Simulation summary

[r²SCAN] CoGaAl2 [Cmcm], -1% biaxial strain in the (010) plane: distance from Al to its farthest first-shell neighbor = 2.414 Å, lattice strain perpendicular to the (010) planes = 0.714 %
[GGA-PBEsol] MnGaAl3 [Imma, no. 74], ε_biax = +1.5% in the (001) plane: distance from Al to its farthest first-shell neighbor = 3.141 Å, lattice strain perpendicular to the (001) planes = -0.557 %
[r²SCAN] TiTaCo2Al4 [Pmm2, no. 25], ε_biax = +0.75% in the (010) plane: distance from Al to its farthest first-shell neighbor = 3.012 Å, lattice strain perpendicular to the (010) planes = -0.559 %
[r²SCAN] Pt2Al [Pnma, no. 62], ε_biax = -2.4% in the (010) plane: distance from Al to its farthest first-shell neighbor = 2.928 Å, lattice strain perpendicular to the (010) planes = 2.674 %
[HSE] Ga2Al4N3P3 [Cm, no. 8], ε_biax = -2% in the (100) plane: distance from Al to its farthest first-shell neighbor = 1.975 Å, lattice strain perpendicular to the (100) planes = 1.448 %
[HSE] GaInAl2N4 [C2/m, no. 12], uniaxial [001] strain of -1.5%: distance from Al to its farthest first-shell neighbor = 2.118 Å, average transverse strain = 0.345 %
[r²SCAN+D3(BJ)] Al3B3N5Sb [Cm, no. 8], at a pressure of 2.5 GPa: distance from Al to its farthest first-shell neighbor = 1.921 Å, relative volume change = -9.973 %
[HSE] Ag2Al2S3Te [C2, no. 5], uniaxial [001] strain of -0.8%: distance from Al to its farthest first-shell neighbor = 2.272 Å, average transverse strain = 0.330 %
[GGA-PBEsol] Mg12Ag2AlGa [Cmmm, no. 65], ε_biax = -0.5% in the (001) plane: distance from Al to its farthest first-shell neighbor = 3.223 Å, lattice strain perpendicular to the (001) planes = 0.618 %
[HSE] In2Ga3AlAs6 [C222, no. 21], ε_biax = +3% in the (001) plane: distance from Al to its farthest first-shell neighbor = 2.489 Å, lattice strain perpendicular to the (001) planes = -2.874 %
[HSE] InGaAl8As4P6 [Pm, no. 6], ε_biax = -0.75% in the (001) plane: distance from Al to its farthest first-shell neighbor = 2.463 Å, lattice strain perpendicular to the (001) planes = 0.314 %
[GGA-PBEsol] Fe2AlB2 [Cmmm, no. 65], ε_biax = +0.8% in the (001) plane: distance from Al to its farthest first-shell neighbor = 2.285 Å, lattice strain perpendicular to the (001) planes = -0.680 %
[r²SCAN] Al4InGaP4As2 [Cm, no. 8], uniaxial [001] strain of +1.5%: distance from Al to its farthest first-shell neighbor = 2.491 Å, average transverse strain = -0.360 %
[r²SCAN] Ru2Ni3Al3Si2 [Amm2, no. 38], ε_biax = +3% in the (001) plane: distance from Al to its farthest first-shell neighbor = 3.010 Å, lattice strain perpendicular to the (001) planes = -2.251 %
[r²SCAN] Cr3Al2B2 [Cmmm, no. 65], ε_biax = -1% in the (001) plane (remark: not the ground state): distance from Al to its farthest first-shell neighbor = 2.241 Å, lattice strain perpendicular to the (001) planes = 0.584 %
[r²SCAN] TiTaPt2AlCu3 [Pmm2, no. 25], ε_biax = -1% in the (001) plane: distance from Al to its farthest first-shell neighbor = 2.812 Å, lattice strain perpendicular to the (001) planes = 1.548 %